When Sr5Au2Ge2 [Cmce] is calculated with r²SCAN, the D(EF) is 0.64 per eV per atom.
We ran r²SCAN on La4Ag2Au3 [No. 12] and found that its D(EF) is 0.83 per eV per atom.
We ran r²SCAN on Y2P [No. 62] and found that its D(EF) is 0.57 per eV per atom.
When ordered Hf0.5Zr0.5Pd3 [No. 194] is calculated with r²SCAN, the D(EF) is 0.17 per eV per atom.
When Pd3Sb2S2 [No. 199] is calculated with r²SCAN, the D(EF) is 0.23 per eV per atom.
When Ca2Pt3GaSi4 [No. 115] is calculated with r²SCAN, the D(EF) is 0.35 per eV per atom.
We ran r²SCAN on Sr2ZnAl2 [No. 12] and found that its D(EF) is 0.58 per eV per atom.
We ran r2SCAN+rVV10 on Sr2InBiAs [P21/m] and found that its D(EF) is 0.19 per eV per atom.